First-principles data

* tetragonal PoGa₂Se₄ (space group I4/m, No. 87), (100) surface, thickness t = 11.3 Å: DFT-PBEsol γ_surf 0.30 J/m2
* tetragonal NiGe (space group P4/nmm, No. 129): DFT-r2SCAN lattice parameter a 3.292 Å, unit-cell parameter c 4.781 Å
* orthorhombic Nb₂V₃Ru (space group Cmmm, No. 65): PET-OMAD-S (machine-learned potential) cell volume per atom 14.4 Å³ per atom
* trigonal NaCrSe₂ (space group P-3m1, No. 164), neutral Se self-interstitial (Seᵢ), calculated in a cell of 36 atoms: DFT-r2SCAN net μ_spin per cell 27 μB, largest local magnetic moment (spin contribution) 3.063 μB
* tetragonal Pt₂PdNi₆ (space group P4₂/mnm, No. 136), (100) surface, thickness t = 3.8 Å: PBEsol+DMFT largest screened d-shell local moment in the paramagnetic phase 0.844 μB, maximum short-time (τ = 0) d-shell moment 1.054 μB, quasiparticle mass enhancement factor m*/m_b 3.219
* LaPd2Sn2 (space group C2/m), (010) surface, 10.2 Å film: DFT-PBEsol E_vac − E_F 3.98 eV
* hexagonal Hf₄ZnInN₂ (space group P-6m2, No. 187), Ni incorporated on the Zn sublattice (Ni_Zn), 1 out of 4: DFT-HSE06 D(E) averaged from about 0.4 eV below to about 0.4 eV above E_F 0.248 states/eV per atom
* Sn2Ge2SeTe3 (space group R3m), Li substituting for Ge (next to 3 Se and 3 Te), 1 in 8: mBEEF (remark: doubtful: it includes the strain energy of another functional's geometry) substitution energy -1.87 eV